First-principles data

formula, symmetry, theory, result
Cs3CaCe2S6, C2/m, r²SCAN+rVV10, main component Vzz of the EFG tensor at Ca 1.19 ×10²¹ V/m²; Ca quadrupolar asymmetry parameter ηQ 0.13; Ca NQCC (absolute value) 1.17 MHz; position of the highest-frequency peak in the calcium NQR spectrum 0.251 MHz
In3La2Mg2, Cmcm, r²SCAN, main component Vzz of the EFG tensor at Mg -0.68 ×10²¹ V/m²; Mg quadrupolar asymmetry parameter ηQ 0.72; Mg NQCC (absolute value) 3.25 MHz; position of the highest-frequency peak in the magnesium NQR spectrum 0.900 MHz
AgBr9Cs3Pb2, P-3m1, r²SCAN+rVV10, main component Vzz of the EFG tensor at Ag 0.41 ×10²¹ V/m²; Ag quadrupolar asymmetry parameter ηQ 0.00; main component Vzz of the EFG tensor at Pb 0.69 ×10²¹ V/m²; Pb quadrupolar asymmetry parameter ηQ 0.00
Pd2Pt5Sb, Pbam, r²SCAN, main component Vzz of the EFG tensor at Pd -4.74 ×10²¹ V/m²; Pd quadrupolar asymmetry parameter ηQ 0.18; Pd NQCC (absolute value) 75.6 MHz; position of the highest-frequency peak in the palladium NQR spectrum 22.5 MHz; main component Vzz of the EFG tensor at Sb -5.38 ×10²¹ V/m²; Sb quadrupolar asymmetry parameter ηQ 0.66
Br6InNpPb, P-31c, r²SCAN+U, main component Vzz of the EFG tensor at Pb 3.90 ×10²¹ V/m²; Pb quadrupolar asymmetry parameter ηQ 0.00; main component Vzz of the EFG tensor at In 0.50 ×10²¹ V/m²; In quadrupolar asymmetry parameter ηQ 0.00; In NQCC (absolute value) 9.38 MHz; position of the highest-frequency peak in the indium NQR spectrum 1.56 MHz
Eu2Fe2Ge2C, C2/m, r²SCAN, main component Vzz of the EFG tensor at Ge 13.5 ×10²¹ V/m²; Ge quadrupolar asymmetry parameter ηQ 0.42; Ge NQCC (absolute value) 64.1 MHz; position of the highest-frequency peak in the germanium NQR spectrum 10.5 MHz; main component Vzz of the EFG tensor at C -2.74 ×10²¹ V/m²; C quadrupolar asymmetry parameter ηQ 0.26
InSe2Sn, R-3m, r²SCAN+rVV10, main component Vzz of the EFG tensor at In 0.08 ×10²¹ V/m²; In quadrupolar asymmetry parameter ηQ 0.00; In NQCC (absolute value) 1.54 MHz; position of the highest-frequency peak in the indium NQR spectrum 0.256 MHz; main component Vzz of the EFG tensor at Se 1.07 ×10²¹ V/m²; Se quadrupolar asymmetry parameter ηQ 0.00
Ac2O2Se, P-3m1, r²SCAN, main component Vzz of the EFG tensor at Se 4.28 ×10²¹ V/m²; Se quadrupolar asymmetry parameter ηQ 0.00